AcAsS [Pnma] by r²SCAN+D4 -> density 7.15 g/cm^3, DOS at the Fermi level 0.003 per eV per atom
CdAl2Te4 [I-42m] by r²SCAN+rVV10 -> density 5.02 g/cm^3, decomposition energy (negative if stable) 16 meV per atom, cohesive energy of the solid 3.23 eV/atom; vs lab value: CdAl2Te4 (defect chalcopyrite, I-4): density = 5.1 g/cm³ (structure uncertain)
BiCsCl2F2 [Cmcm] by r²SCAN+rVV10 -> density 4.78 g/cm^3, decomposition energy (negative if stable) 122 meV per atom, cohesive energy of the solid 3.45 eV/atom
YScS3 [Cmcm] by PBEsol -> density 3.83 g/cm^3; vs lab value: YScS3 (orthorhombic, Pna21): density = 3.63 g/cm³ (single crystal, X-ray density)
CsKAu [C2/m] by r2SCAN -> density 3.95 g/cm^3, decomposition energy (negative if stable) 10 meV per atom, cohesive energy of the solid 1.89 eV/atom, DOS at the Fermi level 0.61 per eV per atom
KLiBeO2 [C2/c] by r2SCAN -> density 2.85 g/cm^3, decomposition energy (negative if stable) 25 meV per atom, cohesive energy of the solid 4.57 eV/atom
BiThPo [Pnma] by r²SCAN+rVV10 -> density 10.98 g/cm^3, decomposition energy (negative if stable) 120 meV per atom, cohesive energy of the solid 4.56 eV/atom, DOS at the Fermi level 0.85 per eV per atom
InBH4 [F-43m] by r²SCAN+rVV10 -> density 2.89 g/cm^3, decomposition energy (negative if stable) 94 meV per atom, cohesive energy of the solid 3.02 eV/atom
PdBaO2 [Cmcm] by r²SCAN+rVV10 -> density 6.62 g/cm^3, decomposition energy (negative if stable) 34 meV per atom, cohesive energy of the solid 4.92 eV/atom
Sr2MgH6 [P-3m1] by r²SCAN+rVV10 -> density 3.18 g/cm^3, decomposition energy (negative if stable) -1 meV per atom, cohesive energy of the solid 2.76 eV/atom
lunar caustic [Pbca] by r²SCAN+rVV10 -> density 4.69 g/cm^3, decomposition energy (negative if stable) 10 meV per atom, cohesive energy of the solid 3.63 eV/atom; vs lab value: density = 4.4 g/cm³ (298 K)
BiSrNaI2 [I4/mmm] by r²SCAN+rVV10 -> density 5.51 g/cm^3, decomposition energy (negative if stable) 15 meV per atom, cohesive energy of the solid 3.09 eV/atom, DOS at the Fermi level 0.09 per eV per atom
manganese(II) chromate [Cmmm] by r2SCAN -> density 5.08 g/cm^3, decomposition energy (negative if stable) 21 meV per atom, cohesive energy of the solid 5.09 eV/atom, DOS at the Fermi level 0.14 per eV per atom
InSbF6 [R-3] by r2SCAN -> density 4.42 g/cm^3, decomposition energy (negative if stable) 93 meV per atom, cohesive energy of the solid 3.83 eV/atom
Pt2Mn2Si [I4/mmm] by r2SCAN -> density 12.14 g/cm^3, decomposition energy (negative if stable) 244 meV per atom, cohesive energy of the solid 4.96 eV/atom, DOS at the Fermi level 0.31 per eV per atom
AlAsO4 [P2/c] by r2SCAN -> density 5.22 g/cm^3, decomposition energy (negative if stable) 33 meV per atom, cohesive energy of the solid 5.11 eV/atom; vs lab value: AlAsO4 (trigonal, P3121): density = 3.25 g/cm³ (298 K)